First-principles data

MgPd5Pt6 (Immm) by DFT (r2SCAN) -> average net Bader charge per Mg atom 1.65 e, average net Bader charge per Pd atom 0.05 e, average net Bader charge per Pt atom -0.31 e
monoclinic BaCo(SeO3)2 (C2/c, #15) by r2SCAN+U -> principal EFG component V_zz at the Ba site -8.92 ×10²¹ V/m², EFG asymmetry parameter η at the Ba site 0.29, magnitude of the Ba quadrupole coupling constant 50.9 MHz, highest zero-field quadrupole resonance frequency of the Ba nuclei 25.8 MHz, principal EFG component V_zz at the Co site -5.72 ×10²¹ V/m², EFG asymmetry parameter η at the Co site 0.93
monoclinic La2Y3Sn2 (C2/m, #12) by DFT (r2SCAN) -> La 5d PDOS per atom integrated over occupied states 2.1, centroid of the occupied La 5d PDOS (E_F = 0) -1.24 eV, La 4f PDOS per atom integrated over occupied states 0.1, centroid of the occupied La 4f PDOS (E_F = 0) -0.97 eV, Y 4d PDOS per atom integrated over occupied states 1.9, centroid of the occupied Y 4d PDOS (E_F = 0) -1.32 eV
triclinic BaSrYNbO6 (P-1, #2) by DFT (r2SCAN) -> E_above_hull 13 meV atom⁻¹, cohesive energy 6.52 eV/atom, mass per unit volume 5.71 g/cm^3
monoclinic Sr2CrF8 (C2/m, #12) by r2SCAN+U shifted to the HSE06 gap -> refractive index n_b at 589 nm 1.51, refractive index at 589 nm at 45° to the c axis 1.54, index of refraction at 25° to the a-axis for a wavelength of 589 nm 1.61
La3YAu2 (Pmc21) by DFT (r2SCAN) -> average Bader volume per La atom 26.4 Å^3, average Bader volume per Y atom 20.8 Å^3, average Bader volume per Au atom 38.7 Å^3
Ti4Ni2O (Fd-3m) by DFT (r2SCAN) -> total magnetic moment per atom 0.44 μ_B/atom
VO2(B) (C2/m) by r2SCAN+U -> intensity reflection coefficient at 450 nm 18 %, intensity reflection coefficient at 550 nm 18 %, intensity reflection coefficient at 633 nm 20 %, intensity reflection coefficient at 650 nm 20 %
monoclinic RbHgSiTe3 (C2/m, #12) by r2SCAN+rVV10 -> enthalpy of formation -0.45 eV/atom
tetragonal BaSr2CaRh (P4/mmm, #123) by DFT (r2SCAN) -> Im ε_inter at ħω = 3 eV 5.5, Im ε_inter at ħω = 5 eV 1.9
orthorhombic Ba3Sr3Ag2Zn (Amm2, #38) by DFT (r2SCAN) -> average Bader volume per Ba atom 36.3 Å^3, average Bader volume per Sr atom 29.9 Å^3, average Bader volume per Ag atom 55.5 Å^3, average Bader volume per Zn atom 52.6 Å^3
orthorhombic Y2NiPdAl4 (Amm2, #38) by DFT (r2SCAN) -> Y 4d PDOS per atom integrated over occupied states 2.1, centroid of the occupied Y 4d PDOS (E_F = 0) -2.18 eV, Ni 3d PDOS per atom integrated over occupied states 8.9, centroid of the occupied Ni 3d PDOS (E_F = 0) -2.11 eV, Pd 4d PDOS per atom integrated over occupied states 9.3, centroid of the occupied Pd 4d PDOS (E_F = 0) -4.15 eV
orthorhombic Fe3OF5 (Pmn21, #31) by r2SCAN+U -> θ_CW -509 K
orthorhombic LaMnInSe3 (Pnma, #62) by r2SCAN+rVV10 -> average Bader volume per La atom 22.1 Å^3, average Bader volume per Mn atom 13.8 Å^3, average Bader volume per In atom 27.7 Å^3, average Bader volume per Se atom 32.5 Å^3
cubic Al4Sb3As (P-43m, #215) by GW (G0W0 from r2SCAN) -> calculated band gap 1.70 eV
Ru2Rh3Pt3 (Immm) by DFT (r2SCAN) -> average Bader volume per Ru atom 13.0 Å^3, average Bader volume per Rh atom 13.5 Å^3, average Bader volume per Pt atom 15.7 Å^3